DFT results

zirconium aluminum germanide ZrAl2Ge in I4/mmm, #139 by DFT-r2SCAN -> computed energy gap 0.00 eV
Si53As in F-43m, #216 by DFT-HSE06 -> computed energy gap 0.00 eV
radium tungsten oxide Ra2WO5 in Pnma, #62 by DFT-HSE06 -> computed energy gap 4.18 eV
osmium molybdenum selenide OsMo7Se16 in P1, #1 by DFT-HSE06 -> computed energy gap 0.72 eV
intermetallic Co7Ir in Fm-3m, #225 by DFT-r2SCAN -> computed energy gap 0.00 eV
CdCN2 (cadmium cyanamide) in R-3m, #166, start: r²SCAN by GW (G0W0@r2SCAN) -> computed energy gap 4.22 eV
ilmenite-type LiAsO3 in R-3 by DD-RSH-CAM with spin-orbit coupling -> computed energy gap 7.38 eV
titanium oxide Ti8O13 in R-3, #148 by r2SCANh -> computed energy gap 0.67 eV
Cr7Mg16N24S in Pm, #6 by DFT-HSE06 -> computed energy gap 1.35 eV
zinc nickel vanadium oxide Zn3Ni36VO40 in P-1, #2 by DFT-HSE06 -> computed energy gap 1.88 eV
Pr2Cu2Cd in C2/m by DFT-r2SCAN (remark: 4f levels left out) -> computed energy gap 0.00 eV
Y2Sr3Ge3O12 in Ia-3d, #230 by DFT-HSE06 -> computed energy gap 5.05 eV
PdPS (palladium phosphide sulfide) in Pbcn, #60 by HSE06+D3 -> computed energy gap 1.75 eV [expt.: optical gap = 1.38 eV (single crystal, 298 K, optical transmission)]
magnesium cadmium selenide MgCdSe2 in P-4m2, #115 by G0W0 with spin-orbit coupling -> computed energy gap 2.48 eV
hafnium titanium oxide Hf15TiO32 in Im-3m, #229 by DFT-r2SCAN -> computed energy gap 2.34 eV
Al3Sr3Ge2SbO14 in P321, #150 by G0W0 with spin-orbit coupling -> computed energy gap 6.58 eV